Computed values

Task: estimate the DFT-PBEsol result for SSe2Sn4Te (#25).
Answer: calculated VBM–CBM gap 0.0 eV

Q: What does SevenNet-l3i5 (machine-learned potential) give for Co3Cu3Pt2 (#99) (under biaxial strain of -3% in the (001) plane)?
A: The volume is 12 Å³/atom.

Q: What does DFT (LDA) give for BGa2P3 (#156)?
A: The hole effective mass (harmonic mean over directions) is 0.238 m₀.

Q: What does DFT-HSE06 give for HfO4V (#115)?
A: The total magnetic moment per atom is 0.2 μB per atom.